Simulation summary

niobium pentoxide in Pmm2, orthorhombic, (010) in-plane biaxial strain of +1% by DFT-PBEsol => calculated electronic band gap 1.4 eV [experimental value: Nb2O5 (phase not stated): band gap 3.4 eV (n-type)]